Computed values

Compound & Space group & Case & Functional & Remark & Result \\
\hline
scheelite LuNbO4 & I41/a & Er substituting for Lu (Er_Lu), in the growth environment that most promotes this defect & r2SCAN with HSE06 band edges & further charges may be stable & formation energy in the 0 charge state with the Fermi level at the valence band maximum 0.07 eV \\
SrY2Si3O10 & P-1 & P substituting for Si (P_Si), Wyckoff position 2i (0.38, 0.76, 0.63), at the chemical potential limit that most favours the defect & r2SCAN with HSE06 band edges & further charges may be stable & formation energy in the +1 charge state with the Fermi level at the valence band maximum -3.39 eV; formation energy in the -1 charge state with the Fermi level at the valence band maximum 7.08 eV \\
Sc2Se2S & C2/m & Fe substituting for Sc (Fe_Sc), at (0, 0.34, 0), Wyckoff 4g, synthesis conditions most conducive to this defect & r2SCAN with HSE06 band edges & - & formation energy in the +1 charge state with the Fermi level at the valence band maximum 0.68 eV; formation energy in the 0 charge state with the Fermi level at the valence band maximum 0.69 eV; formation energy in the -1 charge state with the Fermi level at the valence band maximum 1.58 eV; formation energy in the -2 charge state with the Fermi level at the valence band maximum 3.20 eV \\
half-Heusler DyPdBi & - & Bi vacancy defect (Vac_Bi), in the growth environment that most promotes this defect & r2SCAN with HSE06 band edges & - & formation energy in the +2 charge state with the Fermi level at the valence band maximum 3.67 eV; formation energy in the +1 charge state with the Fermi level at the valence band maximum 2.99 eV; formation energy in the 0 charge state with the Fermi level at the valence band maximum 3.12 eV \\
Cd4OS3 & Pmn21 & In substituting for Cd (In_Cd), Wyckoff position 2a at (0, 0.82, 0.45), chemical potentials most favourable to the defect & r2SCAN with HSE06 band edges & - & formation energy in the +1 charge state with the Fermi level at the valence band maximum -0.96 eV; formation energy in the 0 charge state with the Fermi level at the valence band maximum 0.79 eV \\
ZnIn2SnP4 & I-42m & C substituting for P (C_P), in the growth environment that most promotes this defect & r2SCAN with HSE06 band edges & - & formation energy in the 0 charge state with the Fermi level at the valence band maximum 3.24 eV; formation energy in the -1 charge state with the Fermi level at the valence band maximum 3.27 eV \\
cinnabar-type HgSe & - & Co substituting for Hg (Co_Hg), in the growth environment that most promotes this defect & r2SCAN+rVV10 with HSE06 band edges & further charges may be stable & formation energy in the +3 charge state with the Fermi level at the valence band maximum 1.07 eV; formation energy in the +2 charge state with the Fermi level at the valence band maximum 0.58 eV; formation energy in the +1 charge state with the Fermi level at the valence band maximum 0.40 eV; formation energy in the 0 charge state with the Fermi level at the valence band maximum 0.55 eV; formation energy in the -1 charge state with the Fermi level at the valence band maximum 1.93 eV \\
LiCa7Ge3H3 & Pnma & Li vacancy defect (Vac_Li), in the growth environment that most promotes this defect & r2SCAN with HSE06 band edges & further charges may be stable & formation energy in the +1 charge state with the Fermi level at the valence band maximum 1.09 eV; formation energy in the -1 charge state with the Fermi level at the valence band maximum 0.99 eV \\